{"formula": "amorphous Ga2O3", "case": "O atom (bonded to 3 Ga; 2.72 Å from the defect) at interstitial H (charge -1; as H on metal; nearest metals Ga at 1.5 Å, Ga at 2.2 Å, Ga at 2.7 Å, Ga at 2.8 Å and Ga at 2.9 Å)", "xc": "r²SCAN", "remark": "not checked against measurements; a learned potential made the glass; usually not the lowest form at this charge; without the cell's charged background, about 0.2 eV higher per unit of positive charge; with the core hole its sign may differ", "initial-state oxygen 1s core-electron binding energy minus its mean value in the film without defects [eV]": 0.71, "initial-state chemical shift of the O 1s XPS binding energy from the same atom's defect-free value [eV]": 0.03}
{"formula": "amorphous indium gallium zinc oxide with an atomic ratio of In:Ga:Zn = 2:3:1", "case": "O atom (bonded to 2 In, 1 Ga and 1 Zn; to 1 In, 1 Ga and 1 Zn without the defect; 3.01 Å from the defect) at an O vacancy holding one H (charge -1; as H on metal; the missing O was bonded to 1 In, 1 Ga and 2 Zn; nearest metals Zn at 1.8 Å, Zn at 1.9 Å, Ga at 2.1 Å, In at 2.4 Å and In at 3.4 Å)", "xc": "r²SCAN", "remark": "not checked against measurements; a learned potential made the glass; metals trap two of the electrons, and in HSE06 such forms are almost never as stable as charge +1; without the cell's charged background, about 0.2 eV higher per unit of positive charge; with the core hole its sign may differ", "initial-state oxygen 1s core-electron binding energy minus its mean value in the film without defects [eV]": -0.29, "initial-state chemical shift of the O 1s XPS binding energy from the same atom's defect-free value [eV]": 0.03}